| Formula | Symmetry | Case | Theory | Remark | Result |
|---|---|---|---|---|---|
| monoclinic HfO2 | - | complex of calcium on the hafnium site and sulfur on the oxygen site | HSE | - | binding energy (positive if they attract) (Fermi level at mid-gap) 0.37 eV; binding energy (positive if they attract) (Fermi level at the conduction band's bottom) 0.26 eV |
| monoclinic O2Zr | P21/c | complex of hafnium on the zirconium site and fluorine in an interstitial position | r²SCAN | Hf_Zr–F_i can rearrange into a lower defect; the host may rearrange around F_i(0); F_i can rearrange into a lower defect | binding energy (positive if they attract) (Hf_Zr(0) + F_i(0) → Hf_Zr–F_i(0)) -0.06 eV |
| monoclinic ordered Hf0.5Zr0.5O2 | Pc | complex of fluorine on the oxygen site and silicon on the hafnium site, an ordered alloy | HSE | some electrons of Si_Hf(-2) may be the host's own | binding energy (positive if they attract) (F_O(+1) + Si_Hf(-2) → F_O–Si_Hf(-1)) 0.64 eV |
| sapphire (Al2O3) | - | complex of calcium on the aluminum site and a vacancy on the aluminum sublattice | HSE | Ca_Al–v_Al(+3) can rearrange into a lower defect; the host may rearrange around Ca_Al–v_Al(+3); Ca_Al–v_Al can rearrange into a lower defect; v_Al(+2) can rearrange into a lower defect; the host may rearrange around v_Al(+2); v_Al can rearrange into a lower defect | binding energy (positive if they attract) (Ca_Al(+1) + v_Al(+2) → Ca_Al–v_Al(+3)) 0.89 eV |
| α-quartz O2Si | P3221 | complex of carbon on the oxygen site and fluorine on the oxygen site | PBE0 | C_O–F_O(0) has rearranged away from the named sites | binding energy (positive if they attract) (C_O(-1) + F_O(+1) → C_O–F_O(0)) 4.23 eV |